crystal  case  theory  remark  isotropic ²⁷Al HFCC [MHz]  ²⁷Al dipolar hyperfine coupling b (A_∥ = a_iso + 2b) [MHz]
Al1 N1  Be_Al–C_N complex, charge +1, spin 1/2, about Cs symmetry, nucleus: Al with 3 N at 1.86 to 1.88 Å and 1 C at 1.94 Å, 1.94 Å from the atom with the most spin  PBEsol on HSE06 geometries  this charge is never the stable one; the isotropic part lacks core polarization  -16.9  -0.46
α-Al2O3  Ga_Al–La_Al complex, charge +2, spin 1, about C1 symmetry, nucleus: Al with 6 O at 1.78 to 2.24 Å, 6.63 Å from the atom with the most spin  PBEsol on HSE06 geometries  the isotropic part lacks core polarization  -5.73  -0.30